Simulation summary

formula & space group & theory & result & observed \\
\hline
Ga3AlN2P2 & Cmm2 & HSE06 & formation energy from the elements -0.40 eV/atom & - \\
Ta-Ru-Al compound TaRu2Al3 & P4mm & WC & electronic DOS in a window of about ±0.2 eV centered on the Fermi energy 0.359 states/eV per atom & - \\
Sc-Ta-Ru compound ScTa2Ru3 & P4/mmm & LAK & electronic DOS in a window of about ±0.2 eV centered on the Fermi energy 0.609 states/eV per atom & - \\
magnesium lanthanum titanium oxide (MgLa2TiO6) & C2/m & r2SCAN+D3(BJ)-ATM & static dielectric constant 33.9 & La(Mg0.5Ti0.5)O3 (alloy, P21/c): static permittivity = 29 (ceramic, at microwave frequency) \\